First-principles data

According to r2SCAN, BiZnMg₆ in Amm2, no. 38 has an absorptive part of the interband relative permittivity at 3 eV of 6.9 and an absorptive part of the interband relative permittivity at 5 eV of 1.5.
According to r2SCAN+rVV10, BiGa₂La in P4/mmm, no. 123 has an absorptive part of the interband relative permittivity at 0.5 eV of 130, an absorptive part of the interband relative permittivity at 0.75 eV of 85, an absorptive part of the interband relative permittivity at 1 eV of 54, an absorptive part of the interband relative permittivity at 1.25 eV of 41, an absorptive part of the interband relative permittivity at 1.5 eV of 34 and an absorptive part of the interband relative permittivity at 2 eV of 20.
According to r2SCAN, In5GaSn in Imma has an absorptive part of the interband relative permittivity at 0.5 eV of 303, an absorptive part of the interband relative permittivity at 0.75 eV of 146, an absorptive part of the interband relative permittivity at 1 eV of 80, an absorptive part of the interband relative permittivity at 1.25 eV of 52, an absorptive part of the interband relative permittivity at 1.5 eV of 34 and an absorptive part of the interband relative permittivity at 2 eV of 17.
According to r2SCAN, RhCo₂Zr₈ in C2/m, no. 12 has an absorptive part of the interband relative permittivity at 0.5 eV of 66, an absorptive part of the interband relative permittivity at 0.75 eV of 59, an absorptive part of the interband relative permittivity at 1 eV of 46, an absorptive part of the interband relative permittivity at 1.25 eV of 39, an absorptive part of the interband relative permittivity at 1.5 eV of 34 and an absorptive part of the interband relative permittivity at 2 eV of 24.
According to r2SCAN, IrLa in P6₃/mmc, no. 194 has an absorptive part of the interband relative permittivity at 3 eV of 15 and an absorptive part of the interband relative permittivity at 5 eV of 12.
At the r2SCAN level, BiInAu₄ in F4̄3m, no. 216 shows an absorptive part of the interband relative permittivity at 3 eV of 16 and an absorptive part of the interband relative permittivity at 5 eV of 6.4.
According to r2SCAN, In₁₂AuLa₄ in Im3̄m, no. 229 has an absorptive part of the interband relative permittivity at 0.5 eV of 95, an absorptive part of the interband relative permittivity at 0.75 eV of 67, an absorptive part of the interband relative permittivity at 1 eV of 58, an absorptive part of the interband relative permittivity at 1.25 eV of 46, an absorptive part of the interband relative permittivity at 1.5 eV of 40 and an absorptive part of the interband relative permittivity at 2 eV of 20.
According to r2SCAN, VTiC in P3m1, no. 156 has an absorptive part of the interband relative permittivity at 0.5 eV of 46, an absorptive part of the interband relative permittivity at 0.75 eV of 39, an absorptive part of the interband relative permittivity at 1 eV of 35, an absorptive part of the interband relative permittivity at 1.25 eV of 23, an absorptive part of the interband relative permittivity at 1.5 eV of 25 and an absorptive part of the interband relative permittivity at 2 eV of 23.
According to r2SCAN, Hf3Zr2Mn in Cmmm has an absorptive part of the interband relative permittivity at 0.5 eV of 64, an absorptive part of the interband relative permittivity at 0.75 eV of 53, an absorptive part of the interband relative permittivity at 1 eV of 37, an absorptive part of the interband relative permittivity at 1.25 eV of 31, an absorptive part of the interband relative permittivity at 1.5 eV of 28 and an absorptive part of the interband relative permittivity at 2 eV of 23.
At the r2SCAN level, Ca3Au3Si in C2/m shows an absorptive part of the interband relative permittivity at 0.5 eV of 74, an absorptive part of the interband relative permittivity at 0.75 eV of 36, an absorptive part of the interband relative permittivity at 1 eV of 25, an absorptive part of the interband relative permittivity at 1.25 eV of 20, an absorptive part of the interband relative permittivity at 1.5 eV of 17 and an absorptive part of the interband relative permittivity at 2 eV of 11.
At the r2SCAN level, ZnSiP in C2/m, no. 12 shows an absorptive part of the interband relative permittivity at 0.5 eV of 0.05, an absorptive part of the interband relative permittivity at 0.75 eV of 0.04, an absorptive part of the interband relative permittivity at 1 eV of 0.23, an absorptive part of the interband relative permittivity at 1.25 eV of 0.78, an absorptive part of the interband relative permittivity at 1.5 eV of 0.88 and an absorptive part of the interband relative permittivity at 2 eV of 2.5.
According to r2SCAN, Ag2Zn5Ga5 in C2/m has an absorptive part of the interband relative permittivity at 0.5 eV of 165, an absorptive part of the interband relative permittivity at 0.75 eV of 103, an absorptive part of the interband relative permittivity at 1 eV of 64, an absorptive part of the interband relative permittivity at 1.25 eV of 55, an absorptive part of the interband relative permittivity at 1.5 eV of 48 and an absorptive part of the interband relative permittivity at 2 eV of 26.
According to r2SCAN, Zn₃Sr₃Si in C2/m, no. 12 has an absorptive part of the interband relative permittivity at 0.5 eV of 37, an absorptive part of the interband relative permittivity at 0.75 eV of 27, an absorptive part of the interband relative permittivity at 1 eV of 28, an absorptive part of the interband relative permittivity at 1.25 eV of 21, an absorptive part of the interband relative permittivity at 1.5 eV of 16 and an absorptive part of the interband relative permittivity at 2 eV of 12.
At the r2SCAN level, Al₈CoSc₂ in P4/mmm, no. 123 shows an absorptive part of the interband relative permittivity at 3 eV of 18 and an absorptive part of the interband relative permittivity at 5 eV of 12.
At the r2SCAN level, InAgBa₄ in P4/mmm, no. 123 shows an absorptive part of the interband relative permittivity at 3 eV of 5.8 and an absorptive part of the interband relative permittivity at 5 eV of 3.3.
According to r2SCAN, GaIr₃La₂ in R3̄m, no. 166 has an absorptive part of the interband relative permittivity at 0.5 eV of 50, an absorptive part of the interband relative permittivity at 0.75 eV of 42, an absorptive part of the interband relative permittivity at 1 eV of 38, an absorptive part of the interband relative permittivity at 1.25 eV of 32, an absorptive part of the interband relative permittivity at 1.5 eV of 31 and an absorptive part of the interband relative permittivity at 2 eV of 21.
According to r2SCAN, Al₆PtIr₅ in Cmmm, no. 65 has an absorptive part of the interband relative permittivity at 3 eV of 10 and an absorptive part of the interband relative permittivity at 5 eV of 6.9.
At the r2SCAN level, Ca2PtCu3Ga4 in P-4m2 shows an absorptive part of the interband relative permittivity at 0.5 eV of 75, an absorptive part of the interband relative permittivity at 0.75 eV of 74, an absorptive part of the interband relative permittivity at 1 eV of 37, an absorptive part of the interband relative permittivity at 1.25 eV of 26, an absorptive part of the interband relative permittivity at 1.5 eV of 20 and an absorptive part of the interband relative permittivity at 2 eV of 13.
At the r2SCAN level, Zn₈LaCa₃ in R3m, no. 160 shows an absorptive part of the interband relative permittivity at 0.5 eV of 99, an absorptive part of the interband relative permittivity at 0.75 eV of 60, an absorptive part of the interband relative permittivity at 1 eV of 48, an absorptive part of the interband relative permittivity at 1.25 eV of 46, an absorptive part of the interband relative permittivity at 1.5 eV of 32 and an absorptive part of the interband relative permittivity at 2 eV of 12.
According to r2SCAN+rVV10, Ag2AuSiTe4 in I-42m has an absorptive part of the interband relative permittivity at 3 eV of 7.4 and an absorptive part of the interband relative permittivity at 5 eV of 9.0.
At the r2SCAN level, ZnLa₂ in I4/mmm, no. 139 shows an absorptive part of the interband relative permittivity at 0.5 eV of 48, an absorptive part of the interband relative permittivity at 0.75 eV of 43, an absorptive part of the interband relative permittivity at 1 eV of 36, an absorptive part of the interband relative permittivity at 1.25 eV of 32, an absorptive part of the interband relative permittivity at 1.5 eV of 29 and an absorptive part of the interband relative permittivity at 2 eV of 25.
According to r2SCAN+rVV10, Ag2Te in P4212 has an absorptive part of the interband relative permittivity at 0.5 eV of 3.2, an absorptive part of the interband relative permittivity at 0.75 eV of 3.7, an absorptive part of the interband relative permittivity at 1 eV of 3.8, an absorptive part of the interband relative permittivity at 1.25 eV of 4.1, an absorptive part of the interband relative permittivity at 1.5 eV of 5.4 and an absorptive part of the interband relative permittivity at 2 eV of 6.0.
At the r2SCAN level, SrTiIr in P4/nmm shows an absorptive part of the interband relative permittivity at 3 eV of 8.7 and an absorptive part of the interband relative permittivity at 5 eV of 9.0.
At the r2SCAN level, Ga₃Au₉La in C2/m, no. 12 shows an absorptive part of the interband relative permittivity at 0.5 eV of 124, an absorptive part of the interband relative permittivity at 0.75 eV of 75, an absorptive part of the interband relative permittivity at 1 eV of 50, an absorptive part of the interband relative permittivity at 1.25 eV of 35, an absorptive part of the interband relative permittivity at 1.5 eV of 27 and an absorptive part of the interband relative permittivity at 2 eV of 15.